First-principles data

formula	case	theory	remark	work function [eV]
bare (0001) face of ruthenium	inhibitor layer of imidazole (bound by imidazole → C3H3N2* + ½ H2), 1.57 nm² cell, 0.6 molecules per nm²	r²SCAN+rVV10	this form may be reached only by further steps	4.86
bare (110) face of molybdenum	full inhibitor layer of hexanethiol (bound by HexSH → C6H13S* + ½ H2), 1.54 nm² cell, 5.9 molecules per nm²	r²SCAN+rVV10	-	2.61
bare (100) face of TiN	full inhibitor layer of iodoethane (bound by EtI → C2H5* + I*), 1.78 nm² cell, 1.7 molecules per nm²	r²SCAN+rVV10	its electronic state is in doubt	4.82